Within MACE-MPA-0+D3(BJ) (machine-learned potential), MgPSbSi [#9] is found to have a bulk modulus B of 70 GPa. Within PBEsol, CdMgO6Pt2 [#146] is found to have a bulk modulus B of 188 GPa. Bi2MgRb2Sr [#115] was studied in PBE0, where its bulk modulus B equals 18 GPa. Within PBEsol, BaCoMnP2 [#119] is found to have a bulk modulus B of 97 GPa. AlInSc4 [#187] was studied in PBEsol, where its bulk modulus B equals 74 GPa. Within PET-OMAD-S (machine-learned potential), CIn2NTi6 [#225] is found to have a bulk modulus B of 147 GPa. I4PbTl2 [#12] was studied in PBEsol, where its bulk modulus B equals 12 GPa. Within HSE06, BaPdZn2 [#166] is found to have a bulk modulus B of 47 GPa. Within PET-MAD-S 1.6 (machine-learned potential), Hf3ZnAl2 [P4/mmm] is found to have a bulk modulus B of 112 GPa. Within HSE06, InOSn3 [#221] is found to have a bulk modulus B of 63 GPa. Sc2GeTe [R-3m] was studied in PET-OMat-S (machine-learned potential), where its bulk modulus B equals 63 GPa. Within PBEsol, In3BN4 [P-43m] is found to have a bulk modulus B of 172 GPa.